Simulation summary

r²SCAN run on Pt5Zn2Si (space group Pbam) finished: states at the Fermi level = 0.19 per eV per atom
r²SCAN run on AgMg2Pd2Sc5 (space group No. 127) finished: field gradient Vzz (Mg) = -0.38 ×10²¹ V/m², field gradient's asymmetry (Mg) = 0.49, quadrupole coupling size (Mg) = 1.84 MHz, highest NQR line (Mg) = 0.528 MHz, field gradient Vzz (Pd) = 9.72 ×10²¹ V/m², field gradient's asymmetry (Pd) = 0.83
r2SCAN + SOC run on K2NpO6Rb3 (space group No. 12) finished: valence spin splitting = 0.00 meV, valence spin splitting coefficient α = 0.00 eV Å, conduction spin splitting = 0.00 meV, conduction spin splitting coefficient α = 0.00 eV Å
r²SCAN run on Al5GaHf2 (space group No. 55) finished: wavelength (dip in reflectance) = 560 nm, reflectance (dip in reflectance) = 44 %
r²SCAN run on Al2Pd5Zn (space group No. 139) finished: mean Bader charge (Pd) = -0.90 e, mean Bader charge (Zn) = 0.52 e, mean Bader charge (Al) = 2.00 e
r²SCAN run on La2Cu3ZnGa4 (space group P-4m2) finished: mean Bader charge (La) = 1.52 e, mean Bader charge (Cu) = -0.55 e, mean Bader charge (Zn) = -0.21 e, mean Bader charge (Ga) = -0.30 e
r²SCAN run on Ga7Ni5Y (space group No. 44) finished: plasma frequency = 2.69 eV, rms Fermi velocity = 3.43 ×10⁵ m/s, resistivity times mean free path = 27.3 ×10⁻¹⁶ Ω m², lowest plasma frequency = 2.07 eV, highest plasma frequency = 3.53 eV, resistivity times mean free path along best axis = 17.5 ×10⁻¹⁶ Ω m²
r²SCAN run on Ag2AlS3 (space group No. 44) finished: plasma frequency = 1.71 eV, rms Fermi velocity = 2.26 ×10⁵ m/s, resistivity times mean free path = 40.3 ×10⁻¹⁶ Ω m², lowest plasma frequency = 1.18 eV, highest plasma frequency = 2.33 eV, resistivity times mean free path along best axis = 21.5 ×10⁻¹⁶ Ω m²
r²SCAN run on Rh9Sc2W (space group No. 123) finished: states at the Fermi level per eV per atom of its element (Sc 3d) = 0.58, states at the Fermi level per eV per atom of its element (W 5d) = 0.73, states at the Fermi level per eV per atom of its element (Rh 4d) = 0.73
r²SCAN run on Bi2K2O5 (space group No. 1) finished: mean electron effective mass = 2.00 electron masses
r2SCAN+rVV10 run on C8H5ClN2O (space group No. 14) finished: mean electron effective mass = 3.40 electron masses
r2SCAN+rVV10 run on C12H8O4 (space group C2/c) finished: mean Bader charge (C) = 0.26 e, mean Bader charge (H) = 0.22 e, mean Bader charge (O) = -1.23 e
r²SCAN run on Ba2Zn3In4Al (space group P-4m2) finished: width of hyperbolic range = 0.00 eV, mean interband ε2 from 800 to 2500 nm = 22
r²SCAN run on Ag9Al2Sn (space group No. 123) finished: states at the Fermi level = 0.30 per eV per atom
r²SCAN run on Cu3ZnF8 (space group P1) finished: elastic constant (C11) = 85.1 GPa, elastic constant (C12) = 16.7 GPa, elastic constant (C13) = 62.9 GPa, elastic constant (C22) = 86.9 GPa, elastic constant (C23) = 33.4 GPa, elastic constant (C33) = 108 GPa
r²SCAN run on NO3Sc3 (space group No. 11) finished: distance to the next valence band = 0.06 eV
r2SCAN + SOC run on hexagonal tripotassium bismuthide (space group No. 194) finished: r2SCAN gap with the coupling = 0.10 eV
r²SCAN run on Ga2La3Ni6 (space group No. 229) finished: electrons per atom (filled shells, Ga 4s) = 1.2, band centre from the Fermi level (filled shells, Ga 4s) = -7.00 eV, electrons per atom (filled shells, Ga 4p) = 2.3, band centre from the Fermi level (filled shells, Ga 4p) = -2.91 eV
r²SCAN run on AgCaGa3 (space group No. 63) finished: states at the Fermi level = 0.32 per eV per atom
r²SCAN run on CN2O2Yb2 (space group No. 164) finished: electron mass (in the ab plane) = 33 m_e, electron mass (along c) = 48 m_e
r²SCAN run on GaMo5Nb6 (space group No. 71) finished: colour CIELAB (L*) = 82, colour CIELAB (a*) = 1, colour CIELAB (b*) = 4, colour CIELAB (C*) = 4
r2SCAN+rVV10 run on BiCuHf (space group No. 51) (remark: elastically unstable) finished: elastic constant (C44) = -7.1 GPa, elastic constant (C55) = 14.4 GPa, elastic constant (C66) = 34.4 GPa
r²SCAN run on Ti4CrSi3 (space group I4/mcm) finished: states at the Fermi level per eV per atom of its element (Ti 3d) = 0.76, states at the Fermi level per eV per atom of its element (Cr 3d) = 0.60, states at the Fermi level per eV per atom of its element (Si 3p) = 0.075
HSE06 run on CuMgO2 (space group P21/m) finished: theoretical band gap = 3.53 eV
r2SCAN+U run on Ce3Na5O8 (space group No. 166) finished: theoretical whole band gap of the insulating spin = 3.47 eV
HSE06 run on BePtSi (space group No. 62) finished: theoretical band gap with spin-orbit coupling = 0.00 eV
r2SCAN+rVV10 run on MgRb2Te6Zr2 (space group No. 12) finished: nearest neighbours (Zr–Te) = 2.92 Å, nearest neighbours (Mg–Te) = 2.96 Å, nearest neighbours (Rb–Te) = 3.59 Å
r²SCAN run on Ga4MoRu5 (space group No. 123) finished: interband ε2 (0.5 eV) = 57, interband ε2 (0.75 eV) = 36, interband ε2 (1 eV) = 17, interband ε2 (1.25 eV) = 15, interband ε2 (1.5 eV) = 16, interband ε2 (2 eV) = 20
r²SCAN run on Ag3Ga7Zn (space group No. 12) finished: reflectance (450 nm) = 77 %, reflectance (550 nm) = 78 %, reflectance (633 nm) = 78 %, reflectance (650 nm) = 77 %
r²SCAN run on AmK4Nb5O15 (space group No. 12) finished: states at the Fermi level = 0.18 per eV per atom
r²SCAN run on AuY2Zn (space group No. 6) finished: interband ε2 (0.5 eV) = 70, interband ε2 (0.75 eV) = 43, interband ε2 (1 eV) = 40, interband ε2 (1.25 eV) = 30, interband ε2 (1.5 eV) = 25, interband ε2 (2 eV) = 14
r²SCAN run on Al20Cr2Pr (space group No. 227) finished: elastic constant (C11) = 163 GPa, elastic constant (C12) = 54.9 GPa, elastic constant (C44) = 60.4 GPa